Computed values

hexagonal Ga2S3, Ga_i center by r2SCAN with HSE06 band edges => transition level (3+/+) above E_v 1.59 eV, transition level (3+/+) below E_c 1.34 eV, donor level (+/0) above E_v 1.95 eV, donor level (+/0) below E_c 0.98 eV, acceptor level (0/−) above E_v 2.61 eV, acceptor level (0/−) below E_c 0.31 eV
Ir3Si5Y2 (Ibam, #72), V_Y^0 center, Y-rich conditions by DFT-r2SCAN => E_f (unrelaxed) 5.05 eV, change in total magnetic moment 0.0 μ_B
B4Br23Tb16 (001) surface (C2/m, #12), terminated by Br (out of 3 Br), with 2 Br (out of 3 Br) and 2 Tb beneath by r2SCAN+rVV10 => γ_surf 0.23 J/m²
ordered In0.5Ga0.5N (100) surface (Pmc21, #26), GaN-terminated, with InN beneath, from the bulk band edges by DFT-HSE06 => IP 6.53 eV
Ag4CuF5 (100) surface (I4/m, #87), F-terminated, with Ag beneath by DFT-r2SCAN => γ_surf 0.57 J/m²
Si, Si_i-Zn_Si associate by DFT-HSE06 (remark: Zn_Si–Si_i(0) has rearranged away from the named sites) => net spin moment at charge 0 0 μ_B
Rb2CuTaSe4 (Fddd), Dy on Cu's site by r2SCAN+rVV10 with HSE06 band edges => zero-phonon line (ZPL) for electron capture at q = +1 1.69 eV, lattice reorganization energy λ (e⁻ capture, initial q = +1) 0.18 eV, emission maximum assuming radiative electron capture by a center of charge +1 1.51 eV, emission linewidth at 300 K for electron capture by the +1 charge state 0.23 eV
K4(H2P2O7)2·H2O (C2/c), Sr on K's site, site 8f at 0.22 0.41 0.37, in the growth that favours it most by r2SCAN with HSE06 band edges (remark: further charges may be stable) => formation energy with the Fermi level at midgap 0.93 eV